{"formula": "Sr₂NiGe", "sg": "R3m, rhombohedral", "xc": "GGA-PBEsol", "elastic constant C13 [GPa]": 7.32, "elastic constant C33 [GPa]": 33.94, "elastic constant C44 [GPa]": 3.76, "Drude plasma energy (mean over directions) [eV]": 2.676, "Drude plasma energy (in the basal plane) [eV]": 3.197, "Drude plasma energy (along c) [eV]": 1.023}
{"formula": "HfPtAg", "sg": "I4mm, tetragonal", "xc": "HSE", "elastic constant C13 [GPa]": 102.8, "elastic constant C33 [GPa]": 241.1, "elastic constant C44 [GPa]": 75.24, "Poisson's ratio (Hill average)": 0.311}
{"formula": "Cs₃RbS₂", "sg": "P4̄m2, tetragonal", "xc": "GGA-PBEsol", "elastic constant C13 [GPa]": 9.89, "elastic constant C33 [GPa]": 28.39, "elastic constant C44 [GPa]": 5.14, "Poisson's ratio (Hill average)": 0.321, "longitudinal speed of sound in a polycrystal [km/s]": 2.608, "transverse speed of sound in a polycrystal [km/s]": 1.340}
{"formula": "Ir3Si", "sg": "P4/mmm", "xc": "GGA-PBEsol", "elastic constant C13 [GPa]": 300.0, "elastic constant C33 [GPa]": 412.3, "elastic constant C44 [GPa]": 152.6, "Drude plasma energy (mean over directions) [eV]": 6.686, "Drude plasma energy (in the basal plane) [eV]": 6.918, "Drude plasma energy (along c) [eV]": 6.197}
{"formula": "MgCd₂ZnSe₄", "sg": "R3m, rhombohedral", "xc": "GGA-PBEsol", "elastic constant C13 [GPa]": 36.57, "elastic constant C33 [GPa]": 88.70, "elastic constant C44 [GPa]": 14.56, "Poisson's ratio (Hill average)": 0.354, "longitudinal speed of sound in a polycrystal [km/s]": 3.887, "transverse speed of sound in a polycrystal [km/s]": 1.849}
{"formula": "Zn3STe2", "sg": "P3m1", "xc": "GGA-PBEsol", "elastic constant C13 [GPa]": 33.45, "elastic constant C33 [GPa]": 106.7, "elastic constant C44 [GPa]": 22.50, "Poisson's ratio (Hill average)": 0.300, "longitudinal speed of sound in a polycrystal [km/s]": 4.106, "transverse speed of sound in a polycrystal [km/s]": 2.193}
{"formula": "VFeF₆", "sg": "R3̄, rhombohedral", "xc": "GGA-PBEsol", "elastic constant C13 [GPa]": 10.36, "elastic constant C33 [GPa]": 75.78, "elastic constant C44 [GPa]": 29.64, "largest spin moment on one atom [μB]": 3.764, "Poisson's ratio (Hill average)": -0.083, "longitudinal speed of sound in a polycrystal [km/s]": 3.873}
{"formula": "HfSiS4", "sg": "I41/amd", "xc": "BEEF-vdW", "elastic constant C13 [GPa]": 59.65, "elastic constant C33 [GPa]": 222.5, "elastic constant C44 [GPa]": 49.62, "Poisson's ratio (Hill average)": 0.281, "longitudinal speed of sound in a polycrystal [km/s]": 5.706, "transverse speed of sound in a polycrystal [km/s]": 3.151}
{"formula": "Sc₂NbZn", "sg": "P4/mmm, tetragonal", "xc": "GGA-PBEsol", "elastic constant C13 [GPa]": 81.35, "elastic constant C33 [GPa]": 123.9, "elastic constant C44 [GPa]": 63.39, "Poisson's ratio (Hill average)": 0.310, "longitudinal speed of sound in a polycrystal [km/s]": 5.159, "transverse speed of sound in a polycrystal [km/s]": 2.709}
{"formula": "BSiPN4", "sg": "R3", "xc": "GGA-PBEsol", "elastic constant C13 [GPa]": 112.0, "elastic constant C33 [GPa]": 355.0, "elastic constant C44 [GPa]": 34.99, "Poisson's ratio (Hill average)": 0.324, "longitudinal speed of sound in a polycrystal [km/s]": 11.41, "transverse speed of sound in a polycrystal [km/s]": 5.816}
{"formula": "CsRbS", "sg": "P4₂/mmc, tetragonal", "xc": "GGA-PBEsol", "elastic constant C13 [GPa]": 10.09, "elastic constant C33 [GPa]": 29.29, "elastic constant C44 [GPa]": 5.03, "Poisson's ratio (Hill average)": 0.322, "longitudinal speed of sound in a polycrystal [km/s]": 2.717, "transverse speed of sound in a polycrystal [km/s]": 1.392}
{"formula": "TaVWRu", "sg": "P4mm, tetragonal", "xc": "HSE", "elastic constant C13 [GPa]": 160.8, "elastic constant C33 [GPa]": 496.0, "elastic constant C44 [GPa]": 94.50, "Poisson's ratio (Hill average)": 0.307, "longitudinal speed of sound in a polycrystal [km/s]": 5.513, "transverse speed of sound in a polycrystal [km/s]": 2.909}
{"formula": "Mg₂AgAlTe₄", "sg": "I4̄2m, tetragonal", "xc": "GGA-PBEsol", "elastic constant C13 [GPa]": 36.32, "elastic constant C33 [GPa]": 53.18, "elastic constant C44 [GPa]": 18.00, "Poisson's ratio (Hill average)": 0.353, "longitudinal speed of sound in a polycrystal [km/s]": 3.643, "transverse speed of sound in a polycrystal [km/s]": 1.734}
{"formula": "Mg2PbSe4", "sg": "I-42m", "xc": "HSE", "elastic constant C13 [GPa]": 21.51, "elastic constant C33 [GPa]": 36.71, "elastic constant C44 [GPa]": 19.28, "Poisson's ratio (Hill average)": 0.282, "longitudinal speed of sound in a polycrystal [km/s]": 2.918, "transverse speed of sound in a polycrystal [km/s]": 1.608}
{"formula": "RbLi₂ScAs₂", "sg": "P3̄m1, trigonal", "xc": "GGA-PBEsol", "elastic constant C13 [GPa]": 18.81, "elastic constant C33 [GPa]": 50.32, "elastic constant C44 [GPa]": 18.27, "Poisson's ratio (Hill average)": 0.224, "longitudinal speed of sound in a polycrystal [km/s]": 4.293, "transverse speed of sound in a polycrystal [km/s]": 2.561}
{"formula": "Sr₂IrCu", "sg": "R3m, rhombohedral", "xc": "GGA-PBEsol", "elastic constant C13 [GPa]": 9.47, "elastic constant C33 [GPa]": 29.97, "elastic constant C44 [GPa]": 4.54, "Poisson's ratio (Hill average)": 0.311}
{"formula": "Ag₂ZrCl₆", "sg": "R3̄, rhombohedral", "xc": "HSE06+D3(BJ)", "elastic constant C13 [GPa]": 14.93, "elastic constant C33 [GPa]": 35.71, "elastic constant C44 [GPa]": 7.19, "Poisson's ratio (Hill average)": 0.367, "longitudinal speed of sound in a polycrystal [km/s]": 2.820, "transverse speed of sound in a polycrystal [km/s]": 1.294}
{"formula": "MnCo₂Al₄", "sg": "R3̄m, rhombohedral", "xc": "GGA-PBEsol", "remark": "not the ground state", "elastic constant C13 [GPa]": 69.04, "elastic constant C33 [GPa]": 276.9, "elastic constant C44 [GPa]": 80.35, "largest spin moment on one atom [μB]": 2.684, "Poisson's ratio (Hill average)": 0.259, "longitudinal speed of sound in a polycrystal [km/s]": 7.170}
{"formula": "NbRuIr2", "sg": "P4/mmm", "xc": "GGA-PBEsol", "elastic constant C13 [GPa]": 245.3, "elastic constant C33 [GPa]": 507.6, "elastic constant C44 [GPa]": 253.1, "Drude plasma energy (mean over directions) [eV]": 6.297, "Drude plasma energy (in the basal plane) [eV]": 6.139, "Drude plasma energy (along c) [eV]": 6.600}
{"formula": "Al₇PAs₄Sb₂", "sg": "R3m, rhombohedral", "xc": "GGA-PBEsol", "elastic constant C13 [GPa]": 35.78, "elastic constant C33 [GPa]": 132.5, "elastic constant C44 [GPa]": 31.49, "Poisson's ratio (Hill average)": 0.271, "Vickers hardness (empirical estimate) [GPa]": 5.471, "longitudinal speed of sound in a polycrystal [km/s]": 5.548}
{"formula": "CaZnAl2", "sg": "R-3m", "xc": "GGA-PBEsol", "elastic constant C13 [GPa]": 29.50, "elastic constant C33 [GPa]": 57.07, "elastic constant C44 [GPa]": 31.50, "Drude plasma energy (mean over directions) [eV]": 5.021, "Drude plasma energy (in the basal plane) [eV]": 5.168, "Drude plasma energy (along c) [eV]": 4.711}
{"formula": "MgSc₂Zr", "sg": "P4/mmm, tetragonal", "xc": "GGA-PBEsol", "elastic constant C13 [GPa]": 46.77, "elastic constant C33 [GPa]": 77.68, "elastic constant C44 [GPa]": 52.39, "Drude plasma energy (mean over directions) [eV]": 3.265, "Drude plasma energy (in the basal plane) [eV]": 3.665, "Drude plasma energy (along c) [eV]": 2.263}
{"formula": "YHfN2", "sg": "R-3m", "xc": "GGA-PBEsol", "elastic constant C13 [GPa]": 129.1, "elastic constant C33 [GPa]": 424.7, "elastic constant C44 [GPa]": 179.1, "Poisson's ratio (Hill average)": 0.206, "longitudinal speed of sound in a polycrystal [km/s]": 6.770, "transverse speed of sound in a polycrystal [km/s]": 4.121}
{"formula": "HfTiZnGa", "sg": "I4̄m2, tetragonal", "xc": "HSE", "elastic constant C13 [GPa]": 92.55, "elastic constant C33 [GPa]": 156.8, "elastic constant C44 [GPa]": 92.20, "Poisson's ratio (Hill average)": 0.315, "longitudinal speed of sound in a polycrystal [km/s]": 4.529, "transverse speed of sound in a polycrystal [km/s]": 2.352}
{"formula": "V₂CSn", "sg": "R3̄m, rhombohedral", "xc": "GGA-PBEsol", "elastic constant C13 [GPa]": 114.5, "elastic constant C33 [GPa]": 262.0, "elastic constant C44 [GPa]": 30.43, "Drude plasma energy (mean over directions) [eV]": 4.931, "Drude plasma energy (in the basal plane) [eV]": 5.213, "Drude plasma energy (along c) [eV]": 4.315}
{"formula": "La2Zn2AsSbO2", "sg": "P4mm", "xc": "GAM", "elastic constant C13 [GPa]": 28.29, "elastic constant C33 [GPa]": 69.36, "elastic constant C44 [GPa]": 17.28, "Poisson's ratio (Hill average)": 0.277, "longitudinal speed of sound in a polycrystal [km/s]": 3.778, "transverse speed of sound in a polycrystal [km/s]": 2.100}
{"formula": "BaPbW₂O₈", "sg": "I4̄m2, tetragonal", "xc": "N12", "elastic constant C13 [GPa]": 41.23, "elastic constant C33 [GPa]": 129.7, "elastic constant C44 [GPa]": 0.48, "Poisson's ratio (Hill average)": 0.433, "longitudinal speed of sound in a polycrystal [km/s]": 3.318, "transverse speed of sound in a polycrystal [km/s]": 1.138}
{"formula": "CaMg₅Bi₄", "sg": "P3̄m1, trigonal", "xc": "r²SCAN", "elastic constant C13 [GPa]": 20.01, "elastic constant C33 [GPa]": 73.00, "elastic constant C44 [GPa]": 16.40, "Poisson's ratio (Hill average)": 0.293, "longitudinal speed of sound in a polycrystal [km/s]": 3.389, "transverse speed of sound in a polycrystal [km/s]": 1.832}
{"formula": "TiSi₃C₄", "sg": "P3m1, trigonal", "xc": "GFN1-xTB (tight binding)", "elastic constant C13 [GPa]": 97.51, "elastic constant C33 [GPa]": 337.0, "elastic constant C44 [GPa]": 61.67, "Poisson's ratio (Hill average)": 0.292, "longitudinal speed of sound in a polycrystal [km/s]": 9.698, "transverse speed of sound in a polycrystal [km/s]": 5.256}
{"formula": "Cr₂In", "sg": "I4/mmm, tetragonal", "xc": "HSE", "elastic constant C13 [GPa]": 118.7, "elastic constant C33 [GPa]": 245.3, "elastic constant C44 [GPa]": 117.5, "Poisson's ratio (Hill average)": 0.240, "longitudinal speed of sound in a polycrystal [km/s]": 6.199, "transverse speed of sound in a polycrystal [km/s]": 3.623}
{"formula": "Zr₂ZnN", "sg": "R3̄m, rhombohedral", "xc": "GGA-PBEsol", "elastic constant C13 [GPa]": 89.56, "elastic constant C33 [GPa]": 197.6, "elastic constant C44 [GPa]": 59.97, "Drude plasma energy (mean over directions) [eV]": 3.853, "Drude plasma energy (in the basal plane) [eV]": 4.035, "Drude plasma energy (along c) [eV]": 3.460}
{"formula": "AgHg₂Ga", "sg": "R3m, rhombohedral", "xc": "GGA-PBEsol", "elastic constant C13 [GPa]": 60.28, "elastic constant C33 [GPa]": 107.0, "elastic constant C44 [GPa]": 16.36, "Poisson's ratio (Hill average)": 0.413, "longitudinal speed of sound in a polycrystal [km/s]": 2.633, "transverse speed of sound in a polycrystal [km/s]": 1.016}